RuB, (10-10) thin film, approx. thickness 12 Å, Ga instead of the outermost B
functional: PBEsol
E_vac − E_F: 4.17 eV

La2YRhPd2Sn3 (Amm2, no. 38)
functional: PBEsol
ΔH_f: -0.96 eV atom⁻¹

GdPt2In (P63/mmc), (10-10) surface, 11.8 Å film
functional: HSE06
total magnetic moment per atom: 1.80 Bohr magnetons per atom

ScIn3AlN5 (Imm2, no. 44), (100) facet, 5.1 Å thin film
functional: r²SCAN
remark: doubtful: the cell's symmetry or starting geometry may have kept it from a lower structure
surface energy per unit area: 1.70 J/m2

wurtzite CdS (P63mc), Sn substituting for Cd, 1 in 24
functional: PBEsol
energy of substitution: 1.18 eV

Heusler LiNi2Ge (Fm-3m), Cu substituting for Ni, 1 in 16
functional: AM05
remark: doubtful: it includes the strain energy of another functional's geometry
energy of substitution: 0.43 eV

YSc2Cu, (110) thin film, around 8 Å in thickness, indices relative to the ordered structure's axes, outermost Sc exchanged for Hf
functional: HISS
remark: doubtful
E_vac − E_F: 3.78 eV

GaAl3P3As (P3m1, no. 156), (11-20) facet, 3.9 Å thin film
functional: HISS
E_vac − E_CBM: 3.48 eV

Al3NP2 (P3m1, no. 156), neutral phosphorus antisite on the aluminum site (site 2 of 6), 36-atom host supercell
functional: r²SCAN
mean outward displacement of first-shell atoms from the defect site: 0.069 Å
greatest distance moved by any host atom: 0.328 Å

TaMo2CrN2 (P4mm, no. 99), neutral chromium vacancy, 24-atom host supercell
functional: HSE06
density of states within about 0.4 eV of the Fermi energy: 0.255 states/eV per atom
spin polarisation in the vicinity of the Fermi level: -35.78 %
total spin magnetic moment of the cell: 5.681 μ_B
maximum spin magnetic moment on a single atom: 2.480 μ_B

Ca2Hf3ZrIr4 (C222, no. 21)
functional: BEEF-vdW
average volume per atom: 22.5 Å³/atom

Mn3Ge (P6_3/mmc, no. 194), (10-11) facet, 9.0 Å thin film
functional: r²SCAN
total magnetic moment per atom: 2.84 Bohr magnetons per atom